Calculated properties

crystal & space group & method & result \\
\hline
Mg$_5$Ag$_2$Ga$_{12}$ & C2/m & r²SCAN & electric field gradient (EFG) V$_{zz}$ at silver nuclei -2.07 ×10²¹ V/m²; asymmetry parameter η of the Ag EFG tensor 0.05 \\
C$_{13}$H$_{13}$ClN$_4$O$_6$ & P-1 & r²SCAN+rVV10 & electric field gradient (EFG) V$_{zz}$ at chlorine nuclei 1.08 ×10²¹ V/m²; asymmetry parameter η of the Cl EFG tensor 0.12; abs(C$_Q$) for Cl 2.14 MHz; highest Cl NQR frequency 1.07 MHz \\
Rb$_2$Li$_2$TiS$_4$ & P4$_2$/mcm & r²SCAN+rVV10 & electric field gradient (EFG) V$_{zz}$ at rubidium nuclei -0.57 ×10²¹ V/m²; asymmetry parameter η of the Rb EFG tensor 0.73; abs(C$_Q$) for Rb 1.83 MHz; highest Rb NQR frequency 0.994 MHz; electric field gradient (EFG) V$_{zz}$ at lithium nuclei 0.059 ×10²¹ V/m²; asymmetry parameter η of the Li EFG tensor 0.47 \\
FeCo$_2$Rh$_9$ & P4/mmm & r²SCAN & electric field gradient (EFG) V$_{zz}$ at iron nuclei -0.75 ×10²¹ V/m²; asymmetry parameter η of the Fe EFG tensor 0.00; electric field gradient (EFG) V$_{zz}$ at cobalt nuclei 0.36 ×10²¹ V/m²; asymmetry parameter η of the Co EFG tensor 0.00; abs(C$_Q$) for Co 3.63 MHz; highest Co NQR frequency 0.778 MHz \\
SrMg$_3$Au$_3$ & P6$_3$/m & r²SCAN & electric field gradient (EFG) V$_{zz}$ at strontium nuclei 1.79 ×10²¹ V/m²; asymmetry parameter η of the Sr EFG tensor 0.00; abs(C$_Q$) for Sr 13.2 MHz; highest Sr NQR frequency 2.20 MHz; electric field gradient (EFG) V$_{zz}$ at magnesium nuclei 1.43 ×10²¹ V/m²; asymmetry parameter η of the Mg EFG tensor 0.18 \\
BaAu$_2$SiSe$_3$S & P1 & r²SCAN+rVV10 & electric field gradient (EFG) V$_{zz}$ at sulfur nuclei -10.6 ×10²¹ V/m²; asymmetry parameter η of the S EFG tensor 0.79; abs(C$_Q$) for S 17.7 MHz; highest S NQR frequency 9.75 MHz \\
Zr5Ge3N & P63/mcm & r²SCAN & electric field gradient (EFG) V$_{zz}$ at germanium nuclei 9.57 ×10²¹ V/m²; asymmetry parameter η of the Ge EFG tensor 0.86; abs(C$_Q$) for Ge 45.4 MHz; highest Ge NQR frequency 7.09 MHz; electric field gradient (EFG) V$_{zz}$ at nitrogen nuclei -1.17 ×10²¹ V/m²; asymmetry parameter η of the N EFG tensor 0.00 \\
La$_3$CuAu$_2$In$_3$ & P-62m & r²SCAN & electric field gradient (EFG) V$_{zz}$ at lanthanum nuclei 2.24 ×10²¹ V/m²; asymmetry parameter η of the La EFG tensor 0.80; abs(C$_Q$) for La 11.2 MHz; highest La NQR frequency 2.23 MHz; electric field gradient (EFG) V$_{zz}$ at indium nuclei 5.78 ×10²¹ V/m²; asymmetry parameter η of the In EFG tensor 0.23 \\
Ba$_2$Au$_5$Ga$_4$ & Fmmm & r²SCAN & electric field gradient (EFG) V$_{zz}$ at barium nuclei 8.01 ×10²¹ V/m²; asymmetry parameter η of the Ba EFG tensor 0.88; abs(C$_Q$) for Ba 45.7 MHz; highest Ba NQR frequency 25.7 MHz; electric field gradient (EFG) V$_{zz}$ at gallium nuclei -4.70 ×10²¹ V/m²; asymmetry parameter η of the Ga EFG tensor 0.86 \\
Ba2MnGaSe5 & Cmc21 & r²SCAN+rVV10 & electric field gradient (EFG) V$_{zz}$ at manganese nuclei -1.95 ×10²¹ V/m²; asymmetry parameter η of the Mn EFG tensor 0.61; abs(C$_Q$) for Mn 15.5 MHz; highest Mn NQR frequency 4.39 MHz; electric field gradient (EFG) V$_{zz}$ at gallium nuclei -4.34 ×10²¹ V/m²; asymmetry parameter η of the Ga EFG tensor 0.09 \\
Cs2CeBi2S6 & C2/m, monoclinic & r²SCAN+rVV10 & electric field gradient (EFG) V$_{zz}$ at bismuth nuclei -2.84 ×10²¹ V/m²; asymmetry parameter η of the Bi EFG tensor 0.82; abs(C$_Q$) for Bi 29.0 MHz; highest Bi NQR frequency 4.56 MHz \\
Ba$_4$CaTi$_5$O$_{15}$ & P4/mmm & r²SCAN & electric field gradient (EFG) V$_{zz}$ at calcium nuclei -0.29 ×10²¹ V/m²; asymmetry parameter η of the Ca EFG tensor 0.00; abs(C$_Q$) for Ca 0.286 MHz; highest Ca NQR frequency 0.061 MHz \\
C$_{10}$H$_{14}$B$_2$CdCl$_4$N$_2$O$_4$ & P-1 & r²SCAN+rVV10 & electric field gradient (EFG) V$_{zz}$ at nitrogen nuclei 1.43 ×10²¹ V/m²; asymmetry parameter η of the N EFG tensor 0.43; abs(C$_Q$) for N 0.705 MHz; highest N NQR frequency 0.605 MHz; electric field gradient (EFG) V$_{zz}$ at cadmium nuclei -4.01 ×10²¹ V/m²; asymmetry parameter η of the Cd EFG tensor 0.31 \\
Ba2ZnInN & P21/m & r²SCAN+rVV10 & electric field gradient (EFG) V$_{zz}$ at zinc nuclei -13.7 ×10²¹ V/m²; asymmetry parameter η of the Zn EFG tensor 0.54; abs(C$_Q$) for Zn 40.4 MHz; highest Zn NQR frequency 11.5 MHz; electric field gradient (EFG) V$_{zz}$ at indium nuclei -22.6 ×10²¹ V/m²; asymmetry parameter η of the In EFG tensor 0.59 \\
NbNi$_{12}$Si$_3$ & P4/mmm & r²SCAN & electric field gradient (EFG) V$_{zz}$ at niobium nuclei 2.78 ×10²¹ V/m²; asymmetry parameter η of the Nb EFG tensor 0.00; abs(C$_Q$) for Nb 21.5 MHz; highest Nb NQR frequency 3.59 MHz \\
La5Ru2Ge & I4/mcm & r²SCAN & electric field gradient (EFG) V$_{zz}$ at ruthenium nuclei -4.78 ×10²¹ V/m²; asymmetry parameter η of the Ru EFG tensor 0.23; abs(C$_Q$) for Ru 53.2 MHz; highest Ru NQR frequency 15.8 MHz; electric field gradient (EFG) V$_{zz}$ at germanium nuclei -2.19 ×10²¹ V/m²; asymmetry parameter η of the Ge EFG tensor 0.00 \\
ScCoZn & Pnma & r²SCAN & electric field gradient (EFG) V$_{zz}$ at scandium nuclei 1.41 ×10²¹ V/m²; asymmetry parameter η of the Sc EFG tensor 0.19; abs(C$_Q$) for Sc 7.52 MHz; highest Sc NQR frequency 1.60 MHz; electric field gradient (EFG) V$_{zz}$ at cobalt nuclei -4.13 ×10²¹ V/m²; asymmetry parameter η of the Co EFG tensor 0.25 \\
KLiZrCl$_6$ & P-31c & r²SCAN+rVV10 & electric field gradient (EFG) V$_{zz}$ at chlorine nuclei 5.57 ×10²¹ V/m²; asymmetry parameter η of the Cl EFG tensor 0.21; abs(C$_Q$) for Cl 11.0 MHz; highest Cl NQR frequency 5.54 MHz \\
MgGaON & Pca2$_1$ & r²SCAN & electric field gradient (EFG) V$_{zz}$ at nitrogen nuclei -2.99 ×10²¹ V/m²; asymmetry parameter η of the N EFG tensor 0.07; abs(C$_Q$) for N 1.48 MHz; highest N NQR frequency 1.13 MHz \\
Ca$_2$Ir$_2$Ga & C2/c & r²SCAN & electric field gradient (EFG) V$_{zz}$ at calcium nuclei 3.91 ×10²¹ V/m²; asymmetry parameter η of the Ca EFG tensor 0.74; abs(C$_Q$) for Ca 3.86 MHz; highest Ca NQR frequency 0.778 MHz; electric field gradient (EFG) V$_{zz}$ at gallium nuclei -9.86 ×10²¹ V/m²; asymmetry parameter η of the Ga EFG tensor 0.66 \\
MgRu$_6$Ga$_5$ & Immm & r²SCAN & electric field gradient (EFG) V$_{zz}$ at magnesium nuclei 0.25 ×10²¹ V/m²; asymmetry parameter η of the Mg EFG tensor 0.84; abs(C$_Q$) for Mg 1.21 MHz; highest Mg NQR frequency 0.329 MHz \\
KAl3(SO4)2(OH)6 & R-3m & r²SCAN & electric field gradient (EFG) V$_{zz}$ at sulfur nuclei -2.23 ×10²¹ V/m²; asymmetry parameter η of the S EFG tensor 0.00; abs(C$_Q$) for S 3.75 MHz; highest S NQR frequency 1.87 MHz \\
SrCu4Si & Cmmm & r²SCAN & electric field gradient (EFG) V$_{zz}$ at strontium nuclei 5.82 ×10²¹ V/m²; asymmetry parameter η of the Sr EFG tensor 0.37; abs(C$_Q$) for Sr 42.9 MHz; highest Sr NQR frequency 7.08 MHz; electric field gradient (EFG) V$_{zz}$ at silicon nuclei 2.39 ×10²¹ V/m²; asymmetry parameter η of the Si EFG tensor 0.82 \\
MgNbGe & P4/nmm & r²SCAN & electric field gradient (EFG) V$_{zz}$ at magnesium nuclei -1.77 ×10²¹ V/m²; asymmetry parameter η of the Mg EFG tensor 0.00; abs(C$_Q$) for Mg 8.50 MHz; highest Mg NQR frequency 2.55 MHz; electric field gradient (EFG) V$_{zz}$ at niobium nuclei 2.98 ×10²¹ V/m²; asymmetry parameter η of the Nb EFG tensor 0.00 \\
Cs$_2$KSn$_2$Cl$_7$ & I4/mmm & r²SCAN+rVV10 & electric field gradient (EFG) V$_{zz}$ at cesium nuclei -3.81 ×10²¹ V/m²; asymmetry parameter η of the Cs EFG tensor 0.00; abs(C$_Q$) for Cs 0.316 MHz; highest Cs NQR frequency 0.068 MHz; electric field gradient (EFG) V$_{zz}$ at potassium nuclei 0.199 ×10²¹ V/m²; asymmetry parameter η of the K EFG tensor 0.00 \\
LiEuLuS$_3$ & C2/m & r²SCAN & electric field gradient (EFG) V$_{zz}$ at lithium nuclei -0.12 ×10²¹ V/m²; asymmetry parameter η of the Li EFG tensor 0.45; abs(C$_Q$) for Li 0.115 MHz; highest Li NQR frequency 0.059 MHz; electric field gradient (EFG) V$_{zz}$ at europium nuclei 6.06 ×10²¹ V/m²; asymmetry parameter η of the Eu EFG tensor 0.14 \\
La$_3$RuN & Pnma & r²SCAN & electric field gradient (EFG) V$_{zz}$ at ruthenium nuclei -12.2 ×10²¹ V/m²; asymmetry parameter η of the Ru EFG tensor 0.60; abs(C$_Q$) for Ru 135 MHz; highest Ru NQR frequency 38.3 MHz; electric field gradient (EFG) V$_{zz}$ at nitrogen nuclei -0.40 ×10²¹ V/m²; asymmetry parameter η of the N EFG tensor 0.47 \\
K$_2$NaYBr$_6$ & P2$_1$/c & r²SCAN+rVV10 & electric field gradient (EFG) V$_{zz}$ at potassium nuclei -0.71 ×10²¹ V/m²; asymmetry parameter η of the K EFG tensor 0.42; abs(C$_Q$) for K 1.03 MHz; highest K NQR frequency 0.532 MHz; electric field gradient (EFG) V$_{zz}$ at sodium nuclei 0.167 ×10²¹ V/m²; asymmetry parameter η of the Na EFG tensor 0.76 \\
MgPd7Si2 & I4/mmm & r²SCAN & electric field gradient (EFG) V$_{zz}$ at magnesium nuclei 0.00 ×10²¹ V/m²; electric field gradient (EFG) V$_{zz}$ at silicon nuclei 0.21 ×10²¹ V/m²; asymmetry parameter η of the Si EFG tensor 0.00 \\
KMnInCl$_4$ & P2$_1$/m & r²SCAN+U+rVV10 & electric field gradient (EFG) V$_{zz}$ at potassium nuclei -1.16 ×10²¹ V/m²; asymmetry parameter η of the K EFG tensor 0.56; abs(C$_Q$) for K 1.69 MHz; highest K NQR frequency 0.887 MHz; electric field gradient (EFG) V$_{zz}$ at manganese nuclei 1.62 ×10²¹ V/m²; asymmetry parameter η of the Mn EFG tensor 0.82 \\
Li$_3$PmY$_2$S$_6$ & C2/m & r²SCAN & electric field gradient (EFG) V$_{zz}$ at yttrium nuclei 0.82 ×10²¹ V/m²; asymmetry parameter η of the Y EFG tensor 0.07 \\
TlHgUCl6 & P-31c & r²SCAN+rVV10 & electric field gradient (EFG) V$_{zz}$ at thallium nuclei 4.74 ×10²¹ V/m²; asymmetry parameter η of the Tl EFG tensor 0.00; electric field gradient (EFG) V$_{zz}$ at chlorine nuclei 4.19 ×10²¹ V/m²; asymmetry parameter η of the Cl EFG tensor 0.67; abs(C$_Q$) for Cl 8.28 MHz; highest Cl NQR frequency 4.44 MHz \\